First-principles data

Formula	Symmetry	Functional	Formation enthalpy [eV per atom]
CaAlF$_5$	Cm	DFT-PBE	-3.63